Computed values

r2SCAN with HSE06 band edges run on kyawthuite (BiO4Sb), point defect Cr_{Sb} finished: double donor level (2+/+) above Ev = 0.85 eV, double donor level (2+/+) below Ec = 3.44 eV, donor level (+/0) above Ev = 1.40 eV, donor level (+/0) below Ec = 2.89 eV, acceptor level (0/-) above Ev = 1.79 eV, acceptor level (0/-) below Ec = 2.51 eV
r2SCAN with HSE06 band edges run on double perovskite Ba2O6SbSc, point defect V_{Sc} (remark: further charges may be stable) finished: double donor level (2+/+) above Ev = 0.88 eV, double donor level (2+/+) below Ec = 4.46 eV, transition level (+/2-) above Ev = 1.08 eV, transition level (+/2-) below Ec = 4.26 eV, triple acceptor level (2-/3-) above Ev = 1.23 eV, triple acceptor level (2-/3-) below Ec = 4.11 eV
HSE06 hybrid DFT run on CuNbS3 (Pnma), vanadium substituting for Nb finished: acceptor level (0/-) above Ev = 0.33 eV, acceptor level (0/-) below Ec = 0.68 eV
r2SCAN with HSE06 band edges run on Ba3Hf2O7 (I4/mmm), point defect Cl_{O}, site multiplicity 4, Wyckoff letter e, coordinates 0 0 0.31 finished: donor level (+/0) above Ev = 5.18 eV, donor level (+/0) below Ec = 0.01 eV
HSE06 hybrid DFT run on ordered CdTe0.875Se0.125 (F-43m), point defect Sm_{Cd}, site multiplicity 16, Wyckoff letter e, coordinates 0.62 0.62 0.62 (remark: 4f levels left out) finished: donor level (+/0) above Ev = 1.39 eV, donor level (+/0) below Ec = 0.01 eV
HSE06 hybrid DFT run on O8ScTe2V (P21/c), point defect Te_{V} finished: transition level (+/-) above Ev = 2.24 eV, transition level (+/-) below Ec = 1.75 eV, double acceptor level (-/2-) above Ev = 2.50 eV, double acceptor level (-/2-) below Ec = 1.49 eV
r2SCAN with HSE06 band edges run on BaGa2Si2O8 (C2/c), interstitial O finished: double acceptor level (-/2-) above Ev = 3.55 eV, double acceptor level (-/2-) below Ec = 2.45 eV
r2SCAN+rVV10 with HSE06 band edges run on Nb3TeI7 (P3m1), F on I's site, site 3d at 0.83 0.17 0.74 finished: donor level (+/0) above Ev = 0.26 eV, donor level (+/0) below Ec = 0.91 eV
r2SCAN with HSE06 band edges run on GaO5ScSr2 (Ima2), point defect Li_{Sr} (remark: further charges may be stable) finished: acceptor level (0/-) above Ev = 0.85 eV, acceptor level (0/-) below Ec = 3.65 eV
r2SCAN with HSE06 band edges run on Cu2HgSiSe4 (Pmn21), Li on Hg's site finished: acceptor level (0/-) above Ev = 0.04 eV, acceptor level (0/-) below Ec = 1.01 eV
DD-RSH-CAM run on Mg5CdO6 (C2/m), Al on Mg's site, site 2a at 0 0 0 finished: donor level (+/0) above Ev = 6.22 eV, donor level (+/0) below Ec = 0.03 eV
HSE06 hybrid DFT run on CdHg2MgTe4 (I-42m), point defect V_{Te} finished: transition level (2+/0) above Ev = 0.86 eV, transition level (2+/0) below Ec = 0.25 eV, transition level (0/2-) above Ev = 1.08 eV, transition level (0/2-) below Ec = 0.04 eV